DFT results

We ran HSE06+D3 on monoclinic InGa3Te2Se2 (space group Cm) (uniaxial strain ε = -2% along [010]) and found that its calculated band gap is 1.1 eV. We ran LDA on trigonal Rb2AlF6 (space group P-3m1) (at 15 GPa) and found that its calculated band gap is 0.0 eV. When Cd2Zn3STe4 (space group R3m) (+6.75% shear strain between [1-100] and [11-20]) is calculated with r2SCAN, the calculated band gap is 0.6 eV. We ran PBEsol on orthorhombic CoPt2 (space group Immm) (↑↑↓↓ spin order) and found that its calculated band gap is 0.0 eV. When orthorhombic KRb3Li4Te4 (space group Amm2) is calculated with HSE06, the calculated band gap is 3.1 eV. When monoclinic niobium diphosphide (space group C2/m) is calculated with HSE06, the calculated band gap is 0.0 eV. When monoclinic C8H32B6CrO2 (space group P21/c) (at 6 GPa) is calculated with r2SCAN (remark: not the ground state; doubtful: the run may have ended in a false, metastable or unconverged electronic or spin state), the calculated band gap is 1.7 eV. We ran PBEsol on chalcopyrite-type zinc germanium phosphide and found that its calculated band gap is 1.1 eV. In the lab, it shows a band gap of 2.2 eV (chalcopyrite, 298 K). When orthorhombic ScNi2Pt2Au (space group Imm2) is calculated with PBEsol, the calculated band gap is 0.0 eV. When B2AsBi (space group R3m) (-1% uniaxial strain along [11-20]) is calculated with PBEsol (remark: doubtful: the gap is so narrow that the bands may be crossed or inverted), the calculated band gap is 0.0 eV. We ran sX-LDA on Zn3HgSe2Te2 (space group Amm2) (on the lattice of Cd3HgSe2Te2) and found that its calculated band gap is 0.6 eV. We ran r2SCAN on triclinic C14H18Br2At2N2 (space group P-1) (at 3 GPa) and found that its calculated band gap is 2.4 eV. When tetragonal Pb3SeTe2 (space group I4/mmm) is calculated with evGW@r2SCAN, the calculated band gap is 0.7 eV. We ran HSE06 on tetragonal CrBO4 (space group I-4) and found that its calculated band gap is 2.4 eV. We ran HSE06+D3 on monoclinic AsNS2F6 (space group C2/m) (at 8 GPa) and found that its calculated band gap is 2.7 eV. We ran HSE06 on trigonal LaRh2O6 (space group P-31m) (-1.2% equibiaxial strain in (10-10)) and found that its calculated band gap is 0.0 eV. We ran PBEsol on rhombohedral Mg2In3MnS8 (space group R-3m) (at 0.5 GPa) and found that its calculated band gap is 0.0 eV. When monoclinic Al2Ti2O7 (space group C2/c) is calculated with HSE06, the calculated band gap is 5.3 eV. When triclinic CuAgAl2S3Te (space group P1) (P1 ordering, 67% unlike pairs) is calculated with HSE06, the calculated band gap is 2.5 eV. We ran HSEsol on trigonal Hf2TiS6 (space group P-31m) and found that its calculated band gap is 1.3 eV. When orthorhombic Ta3W13 (space group Amm2) (at 2.5 GPa) is calculated with PBEsol, the calculated band gap is 0.0 eV. When tetragonal K3Zn2F7 (space group I4/mmm) is calculated with HSE06, the calculated band gap is 6.5 eV. When tetragonal LaNiRhSn2 (space group P4/nmm) (-4.5% biaxial (001) strain at constant perpendicular cell length) is calculated with r2SCAN, the calculated band gap is 0.0 eV. We ran HSE06+D3(BJ) on rhombohedral NbSn2Se3S3 (space group R3) and found that its calculated band gap is 0.0 eV.